Calculated properties

Task: estimate the r2SCAN+rVV10 result for PdSeCl (space group P-1).
Answer: volume 22 Å^3/atom

Q: What does r2SCAN+U give for Cl2Cs2MnO6V2 (space group Cmm2)?
A: The total magnetic moment per atom is 0.0 μB/atom.

Task: estimate the r2SCAN+U+rVV10 result for Cl6CrCs2Pb (space group I4/mmm) (remark: the magnetic order is undecided).
Answer: maximum on-site magnetic moment 3.45 μB, magnetic polarization J 0.00 T and E(lowest non-FM order) − E(FM) -1 meV per magnetic atom

Q: What does PBE0 give for B6Mg5O14 (space group P-1)?
A: The volume is 10 Å^3/atom.

Q: What does r2SCAN+rVV10 give for rubidium cobalt trichloride (space group Pm-3m)?
A: The density is 3.62 g/cm3, the energy above the convex hull of competing phases is 9 meV/atom and the cohesive energy per atom is 3.54 eV atom⁻¹.

Q: What does r2SCAN+rVV10 give for Ca2Cl6Sn (space group R-3)?
A: The total magnetic moment per atom is 0.0 μB/atom.

Task: estimate the the RPA on formation and cohesion (on PBEsol's orbitals) result for ScZrSi2 (space group P21/m).
Answer: RPA atomization energy per atom 5.45 eV atom⁻¹

Q: What does HSE give for BaO6SrTiZr (space group F-43m)?
A: The formation energy from the elements is -3.3 eV atom⁻¹.

Q: What does r²SCAN give for BiLuO4 (space group P-1)?
A: The total magnetic moment per atom is 0.0 μB/atom.

Q: What does HSE give for B6S (space group R-3m)?
A: The calculated band gap is 2.1 eV.

Q: What does HSEsol give for Cs2MgPt2Se4 (space group Fmmm)?
A: The calculated band gap is 1.8 eV.

Task: estimate the r²SCAN result for half-Heusler HfPtSn.
Answer: bulk elastic modulus 153 GPa

Q: What does r²SCAN give for Al4Nb (space group Cmcm)?
A: The total magnetic moment per atom is 0.0 μB/atom.

Task: estimate the HSE result for Rb2Ba2(O2)3 (space group I213).
Answer: calculated smallest valence-to-conduction band separation at the same k-point 4.67 eV

Q: What does HSE give for iron phosphate (space group C2)?
A: The calculated smallest valence-to-conduction band separation at the same k-point is 4.33 eV.

Task: estimate the r²SCAN result for AsCsO6Te (space group P6322).
Answer: total magnetic moment per atom 0.0 μB/atom

Q: What does HSE give for Ag2O13S4 (space group C2)?
A: The calculated band gap is 4.9 eV.

Q: What does r2SCAN+rVV10 give for Cu2LiSe4Ta (space group I-42m)?
A: The formation energy from the elements is -0.8 eV atom⁻¹.

Q: What does r²SCAN give for Pt3Sn7Bi2 (space group P3m1)?
A: The G-modulus is 19 GPa and the Young's modulus E is 53 GPa.

Task: estimate the r²SCAN result for F6LaLu (space group P21/m).
Answer: total magnetic moment per atom 0.0 μB/atom

Task: estimate the HSE result for HgPdS2 (space group C2/m).
Answer: calculated smallest valence-to-conduction band separation at the same k-point 2.37 eV

Task: estimate the r²SCAN result for BBe5Ni (space group P4/mmm).
Answer: total magnetic moment per atom 0.0 μB/atom

Task: estimate the r²SCAN result for CuMnS2 (space group Pna21).
Answer: volume 19 Å^3/atom

Q: What does r2SCAN+U give for F9K3MgNi2 (space group P4/mmm)?
A: The density is 3.71 g/cm3 and the energy above the convex hull of competing phases is 1 meV/atom.

Task: estimate the r²SCAN result for Au2CeSn (space group Fm-3m).
Answer: G-modulus 19 GPa and Young's modulus E 53 GPa

Q: What does r²SCAN give for rhenium oxytrichloride (space group C2/m)?
A: The total magnetic moment per atom is 0.0 μB/atom.

Task: estimate the HSE result for LiCuB2Se4 (space group I-4).
Answer: calculated smallest valence-to-conduction band separation at the same k-point 2.61 eV and density 4.92 g/cm3

Q: What does GGA-PBE give for K2O7Sc4 (space group P-31m)?
A: The total magnetic moment per atom is 0.0 μB/atom.

Q: What does r²SCAN give for LaPtSb (space group F-43m)?
A: The negative of the reaction energy for N2 uptake is 0.63 eV per molecule and the first-step N2 uptake by mass is 3.1 %.

Q: What does r²SCAN give for C2RhSr (space group Amm2)?
A: The total magnetic moment per atom is 0.0 μB/atom.

Task: estimate the r2SCAN+rVV10 result for Ba2F12Rb2V3 (space group P-3).
Answer: formation energy from the elements -3.4 eV atom⁻¹

Task: estimate the HSE result for H4N2Na4 (space group Cm).
Answer: calculated smallest valence-to-conduction band separation at the same k-point 2.23 eV